formula	space group	system	method	remark	result
Pd₂PrSi₂	I4/mmm	Li dopant on a Pd site, with 25% lithium	PBEsol+DMFT	not the ground state	long-time d-shell moment in the paramagnet (maximum over sites) 0.024 μB; highest instantaneous on-site magnetic moment of the d electrons 0.756 μB
PdCoTi₂	P4/mmm	(110) surface, d_slab = 5.9 Å	PBEsol+DMFT	-	long-time d-shell moment in the paramagnet (maximum over sites) 0.258 μB; highest instantaneous on-site magnetic moment of the d electrons 1.684 μB; ratio of the quasiparticle effective mass to the band mass 1.301